Computed values

crystal	case	functional	remark	mean cation–O bond length for 3-coordinate O on the positively polarized surface [Å]	mean Bader charge q_B of μ_3-O at the surface on the positive side of the polarization [e]
freestanding ZrO2 membrane with (001) faces and 6 cation layers, derived from the polar oIII polymorph (Pca2_1)	ε_biaxial = -1.5%, bare slab, polar axis ∥ [001], +/− faces defined by as-cut P	r²SCAN+rVV10	not checked against measurements; the film left that phase as it relaxed, and what it became depends on the search	2.06	-1.29